[DFT-r2SCAN] NbW3 in Immm, (0 1 5) face: vacuum work function = 4.08 eV
[r²SCAN+rVV10] MgPtBi in F-43m: modulus of rigidity = 33 GPa, E = 89 GPa
[r²SCAN+U] Bi2FeGaO6 in Pc: energy relative to competing phases = 33 meV atom⁻¹
[DFT-HSE06] RbK2InAs2 in Pbcm: theoretical electronic band gap = 1.26 eV
[DFT-r2SCAN] K5AlO4 in Pbca: theoretical electronic band gap = 2.97 eV
[DFT-r2SCAN] NaSnBi3 in P21/m: compression modulus = 22 GPa
[r²SCAN+D4] CdI2-type IrTe2, wavelength: 633, thickness: 10: lowest of the three principal plasma energies = 3.95 eV, intermediate principal plasma energy normalized to the largest = 1, reflectance R at λ = 633 nm = 44 %, −ε_1/ε_2 at 633 nm = 0.00, CIE 1976 lightness (L*) = 72, a* (CIE 1976 L*a*b*) = 1
[r²SCAN+rVV10] RaBa2SrCe3ThAs8 in C2/m: modulus of rigidity = 34 GPa, E = 86 GPa
[DFT-r2SCAN] AlS in Imm2: volume per atom = 23.4 A^3/atom
[DFT-r2SCAN] Pb2DyTaO6 in P21/c (remark: with spin-orbit coupling): energy relative to competing phases = 51 meV atom⁻¹
[Boltzmann equation in PET-MAD, on a structure that the potential relaxed and DFT didn't, with Na's mass set to 6.9] NaLuFeH6 in F-43m, temperature: 300, mass of: Na, mass: 6.9: relative coherence contribution to the lattice thermal conductivity at room temperature (BTE, machine-learned potential, mass of one element modified) = 1.00 %, proportion of heat-carrying phonon scattering due to 4-phonon interactions at room temperature (Peierls-Boltzmann equation, machine-learning force field, one element assigned a different mass) = 6.0 %, Λ_50 at room temperature (phonon BTE, MLIP, mass of one element changed) = 104.2 nm, κ_L along a at room temperature (MLIP + BTE, one element's mass changed) = 14.16 W m-1 K-1, lattice thermal conductivity along the b axis at room temperature from the Boltzmann transport equation using a machine-learning potential with the atomic mass of one element changed = 14.16 W m-1 K-1, MLIP-based κ_ph parallel to c at room temperature from the Peierls–Boltzmann equation, with one element assigned a different atomic mass = 14.16 W m-1 K-1
[MPB, on r²SCAN with the gap of HSE06] Ge2W2Mo3N4Te6S2 in P3: minimum pitch between two waveguides at 1550 nm = 942 nm
[r²SCAN+rVV10] Tl2ScInS4 in P-3m1: compression modulus = 58 GPa
[DFT-r2SCAN] RaNbO3 in P63/mmc: compression modulus = 151 GPa
[r²SCANh] BaZr2Ti4O13 in C2/m: theoretical electronic band gap = 4.04 eV
[DFT-r2SCAN] K2PrSbS4 in C2, (0 0 1) face (remark: may be polar): specific surface energy = 0.65 J m-2